First-principles data

K2GeTe4(100) surface in P21/c / r2SCAN / E_surf 0.07 J/m^2
GaIn3Te4 in I-42m / r2SCAN / mass density 5.96 g/cm³ / E_hull (compound itself excluded from the hull) 101 meV per atom / cohesion energy 2.76 eV atom⁻¹